Computed values

According to r²SCAN+rVV10, the (001) surface of ReTe2 (P-1) has a surface energy per unit area of 0.17 J m⁻².
According to vdW-DF3-opt2, calcium imide (R3m) has an E_form of -0.89 eV/atom.